Calculated properties

Crystal  Case  Functional  Remark  Result
a Ga dangling bond (backed by three N) with added SH near the interface of SiO2 on the polar faces of GaN  0.6 Å into the GaN from interface 1, the Ga face, (0001), of GaN against SiO2  HSE06  one site in one model; the passivant also bonds to other atoms; its depth differs with its charge; this method missed its lab check  isotropic S-33 hyperfine coupling constant of the atom with the largest spin density, charge state +1 15.4 MHz
V_O with added S near the a-HfO2/a-InGaZnO4 interface  depth in a-HfO2 = 0.0 Å, relative to interface 1  HSE06  one site in one model; the passivant doesn't stay bonded at the defect; this method missed its lab check  isotropic S-33 hyperfine coupling constant of the atom with the largest spin density, charge state +5 21.7 MHz